DFT results

Task: estimate the r²SCAN+rVV10 with HSE06 band edges result for Li replacing Zn (Li<sub>Zn</sub>) in As2 O4 Zn1 (space group P2<sub>1</sub>/c) (remark: further charges may be stable).
Answer: spectral width of the emission at T = 300 K (e⁻ capture, initial q = 0) 0.63 eV